First-principles data

r²SCAN+rVV10 on rev-vdW-DF2 geometries gives an ordered monolayer of the carboxylic acid C8H8O2 (R-COOH → RCOO* + ½ H2, R = benzyl) on bare Al(111) (4.84 molecules per nm², 2 per cell) (remark: not checked against measurements) a work function of the bare surface of 4.16 eV.